PBE+D3(BJ) gives In3GaSe4 in P3m1 (-1% biaxial strain in the (0001) plane) a directionally averaged hole effective mass (harmonic mean) of 0.166 m0, a strain energy per atom of 1.529 meV per atom and a mean biaxial stress (tension positive) of -0.852 GPa.
MACE-MPA-0 (machine-learned potential) gives Zr3MoN4 in Cmmm (6 GPa) an atomic volume of 11.5 Å^3/atom.